Simulation summary

r2SCAN with semicore states run on a-InGaZnO₄ obtained at a quenching rate of 270 K ps⁻¹, O atom (bonded to 2 In and 1 Zn at 1.91 to 2.17 Å), quenched sample no. 8, free of defects (remark: such values missed their lab check; a learned potential made the glass) finished: ¹⁷O C_Q = -3.54 MHz